Computed values

crystal	symmetry	case	method	remark	highest phonon wavenumber at q = 0 (without LO–TO splitting) [1/cm]
MoIr	P4/mmm	fixed VIr cell	PET-MAD-S 1.6 (machine-learned potential)	without LO-TO splitting	221